Calculations on Ga segregant at the N-terminated Cu(111)/WC-type TaN(0001) coincidence interface (most stable site, one solute atom per 0.66 nm², matched at 4:3 surface cells, rotated by 30°, TaN strained by -0.6% and -0.6%) with r²SCAN (remark: an idealized interface, with no sites tried inside the TaN) yield a solute-to-nearest-N distance for the Ga solute of 1.88 angstrom, a solute-to-nearest-Cu distance for the Ga solute of 2.43 angstrom, a Bader charge of solute Ga of 0.61 e, an atomic magnetic moment of the Ga solute, Hirshfeld partitioning of 0.00 μB and a Voronoi cell volume of the Ga solute of 10.7 Å3.